1. cerium hexaboride (CeB$_{6}$) (Pm$\bar{3}$m, no. 221), (110) surface plane: r2SCAN meta-GGA surface energy 1.9 J/m²
2. (11$\bar{1}$)-oriented FeMn$_{3}$ surface (P1, no. 1): r2SCAN meta-GGA surface energy 1.9 J/m²
3. (112)-oriented Ta$_{5}$W$_{3}$ surface (P4/mmm, no. 123): r2SCAN+rVV10 surface energy 3.5 J/m²
4. LuMg4Al3Cr4S16 (P2/m), (001) surface: r2SCAN meta-GGA surface energy 0.7 J/m²
5. (0001)-oriented CGe$_{3}$Nb$_{5}$ surface (P6$_{3}$/mcm, no. 193): r2SCAN meta-GGA surface energy 2.1 J/m²
6. (012)-oriented CoFeSi surface (Pnma, no. 62): r2SCAN meta-GGA surface energy 1.9 J/m²
7. Ca2Al3Si (P6/mmm), (10-12) surface: r2SCAN meta-GGA surface energy 1.0 J/m²
8. (100)-oriented rock-salt lanthanum mononitride surface: r2SCAN meta-GGA surface energy 0.6 J/m²
9. (0001)-oriented Au$_{5}$Cu$_{9}$ surface (R$\bar{3}$m, no. 166), alternative slab cut: r2SCAN meta-GGA surface energy 1.0 J/m²
10. (012)-oriented pyroxene-type BiGaO$_{3}$ surface: r2SCAN+rVV10 surface energy 0.8 J/m²
11. (001)-oriented Tc$_{2}$Ti$_{3}$Zn surface (P4/mmm, no. 123): r2SCAN meta-GGA surface energy 1.8 J/m²
12. (10$\bar{1}$)-oriented As$_{23}$Ir$_{8}$Ru surface (Pm, no. 6): r2SCAN meta-GGA (remark: may be polar) surface energy 1.3 J/m²